PrMn4Al8 (I4/mmm): theory against experiment

Lattice constant c: calculated: DFT-PBE 5.067 Å | measured: 5.143 Å (CeMn4Al8 type)
Lattice constant a: calculated: DFT-PBE 8.938 Å | measured: 8.962 Å (CeMn4Al8 type)